DFT results

| formula | space group | functional | result |
|---|---|---|---|
| Li$_{2}$CuP | #194 | HSEsol | density 3.41 g/cm³; energy above competing phases -82 meV/atom |
| η-Hf$_{3}$N$_{2}$ | #166 | DFT-r2SCAN | formation energy -1.61 eV/atom |